[DFT (PBE)] orthorhombic Y2Sc3AlN6 (yttrium scandium aluminum nitride) in Pmmm (remark: doubtful: the gap is so narrow that the bands may be inverted): hole mass (harmonic mean over directions) = 0.341 m_e
[vdW-DF-cx] monoclinic NaO2Sb in C2/c: hole mass (harmonic mean over directions) = 0.899 m_e
[DFT (PBEsol)] monoclinic AlAsInP in Cm: hole mass (harmonic mean over directions) = 0.229 m_e, energy of mixing from InAlAs2 and InAlP2 in the Cm structure = 3.686 meV/atom
[r2SCAN meta-GGA] monoclinic F3Li2N3Nb2 in C2 (remark: doubtful): hole mass (harmonic mean over directions) = 1.136 m_e